B on W's site in amorphous WN, mean over sites
functional: PBEsol on r2SCAN geometries
remark: not checked against measurements; a learned potential made the glass
substitution energy with bulk B and bulk W as reference states: 0.66 eV

Rh in place of one Al atom 2.3 Å below the Al-terminated θ-CuAl2(001) surface
functional: r2SCAN+rVV10 on rescaled rev-vdW-DF2 geometries
remark: the same calculation in rev-vdW-DF2 missed its lab check on pure metals
substitutional formation energy E_form (Rh supplied by solid rhodium, Al removed to solid aluminum): -0.96 eV
energy of the impurity at this site relative to the same kind of site 4.7 Å deep (negative means more stable here): 0.00 eV

single substitutional Sb impurity in the surface plane of Cu(111)
functional: r2SCAN+rVV10 on rescaled rev-vdW-DF2 geometries
remark: the same calculation in rev-vdW-DF2 missed its lab check on pure metals
Sb-on-Cu defect formation energy E_f (chemical potentials: gas-phase SbH3 − 3/2 H2 for Sb, elemental solid for Cu): -2.57 eV
energy of the impurity at this site relative to the same kind of site 4.1 Å deep (negative means more stable here): -1.98 eV

Cu occupying a single Al vacancy 5.5 Å below the γ-TiAl(110) surface with Al termination, 4-atom cell indexing
functional: r2SCAN+rVV10 on rescaled rev-vdW-DF2 geometries
remark: the same calculation in rev-vdW-DF2 missed its lab check on pure metals; the slab may have a lower magnetic state
substitutional formation energy E_form (Cu supplied by solid copper, Al removed to solid aluminum): 0.86 eV

P_Ti in Al3Ti(110) (Al-terminated, site depth 1.3 Å), structural relaxation displaces phosphorus from the site
functional: BEEF-vdW on rescaled rev-vdW-DF2 geometries
remark: the same calculation in rev-vdW-DF2 missed its lab check on pure metals
P-on-Ti defect formation energy E_f (chemical potentials: gas-phase PH3 − 3/2 H2 for P, elemental solid for Ti): 1.76 eV
energy of the impurity at this site relative to the same kind of site 4.0 Å deep (negative means more stable here): 0.11 eV

F substituting for one Rh atom 2.2 Å beneath the stepped Rh(211) surface
functional: r2SCAN+rVV10 on rescaled rev-vdW-DF2 geometries
remark: the same calculation in rev-vdW-DF2 missed its lab check on pure metals; the slab may have a lower magnetic state
incorporation energy of F in place of Rh (F supplied by gaseous HF minus ½ H2, displaced atom going to crystalline Rh): 3.18 eV
energy of the impurity at this site relative to the same kind of site 4.5 Å deep (negative means more stable here): -0.36 eV

Co/Si-terminated CoSi2(110) with one Si atom 3.8 Å below the surface replaced by Cu
functional: r2SCAN+rVV10 on rescaled rev-vdW-DF2 geometries
remark: the same calculation in rev-vdW-DF2 missed its lab check on pure metals
substitutional formation energy E_form (Cu supplied by solid copper, Si removed to solid silicon): 1.64 eV

Ni/Si-terminated NiSi(111) with one Si atom 4.9 Å below the surface replaced by Pt, crystal axes b, a, c in order of increasing length
functional: BEEF-vdW on rescaled rev-vdW-DF2 geometries
remark: the same calculation in rev-vdW-DF2 missed its lab check on pure metals
substitutional formation energy E_form (Pt supplied by solid platinum, Si removed to solid silicon): 1.22 eV

As in place of one Nb atom 4.1 Å below the Si-terminated NbSi2(10-12) surface
functional: RPBE on rescaled rev-vdW-DF2 geometries
remark: the same calculation in rev-vdW-DF2 missed its lab check on pure metals; metastable, as a structure with a displaced host atom lies lower
As-on-Nb defect formation energy E_f (chemical potentials: gas-phase AsH3 − 3/2 H2 for As, elemental solid for Nb): 3.83 eV

single substitutional Ti impurity in the surface plane of Mo(110)
functional: r2SCAN+rVV10 on rescaled rev-vdW-DF2 geometries
remark: the same calculation in rev-vdW-DF2 missed its lab check on pure metals
substitutional formation energy E_form (Ti supplied by solid titanium, Mo removed to solid molybdenum): -1.03 eV
energy of the impurity at this site relative to the same kind of site 4.4 Å deep (negative means more stable here): -0.10 eV

Ge in place of one Ir atom 2.3 Å below the Al/Ir-terminated IrAl(110) surface
functional: rev-vdW-DF2
remark: this method missed its lab check on pure metals
substitutional formation energy E_form (Ge supplied by solid germanium, Ir removed to solid iridium): 2.32 eV
energy of the impurity at this site relative to the same kind of site 4.4 Å deep (negative means more stable here): -0.94 eV

Al in place of one Si atom 2.8 Å below the Si/Ti-terminated C54-TiSi2(131) surface, axes a < b < c
functional: rev-vdW-DF2
remark: this method missed its lab check on pure metals
substitutional formation energy E_form (Al supplied by solid aluminum, Si removed to solid silicon): 0.41 eV
energy of the impurity at this site relative to the same kind of site 4.6 Å deep (negative means more stable here): 0.00 eV